## gaseous Hf(OtBu)2, name: bis(tert-butoxo)hafnium
binary-encounter-Bethe (BEB) theory on Hartree-Fock orbitals with an ωB97M-V threshold results
remark: not checked against measurements; Hartree-Fock's electronic state may differ from DFT's
peak total electron-impact ionization cross section: 28.4 Å²
electron energy at the peak of the ionization cross section: 75 eV

## gaseous Si(NMe2)2(OMe), name: bis(dimethylamido)(methoxo)silicon
binary-encounter-Bethe (BEB) theory on Hartree-Fock orbitals with an ωB97M-V threshold results
remark: not checked against measurements
peak total electron-impact ionization cross section: 22.5 Å²
electron energy at the peak of the ionization cross section: 77 eV